Calculated properties

When a neutral Sc-on-Ga antisite in Sc4Ru2GaSn (R-3m, No. 166) (32-atom cell) is calculated with HSEsol, the density of states within about 0.4 eV of the Fermi energy is 0.423 states/eV per atom.